Calculated properties

According to DFT-r2SCAN, orthorhombic HfNb2Pd15Si3 (Cmmm, no. 65) (uniaxially strained by +0.8% along [010]) has an electronic density of states near the Fermi level (within about 0.4 eV) of 0.597 states/eV per atom, an energy difference ΔE with respect to the unstrained lattice of 0.565 meV per atom and an applied uniaxial stress (σ > 0 for tension) of 1.460 GPa.

According to PET-MAD-S 1.6 (machine-learned potential), tetragonal MgGa2Te4 (P-42m, no. 111) has an average volume per atom of 32.5 Å^3/atom.

At the HSE06@PBE level, GaB3N4 (Imm2) (at 4 GPa) shows a computed direct gap E_g,dir of 3.493 eV.

At the DFT-r2SCAN level, orthorhombic Fe2Co3PtNi2 (Pmm2, no. 25) shows an E_form of -0.12 eV per atom.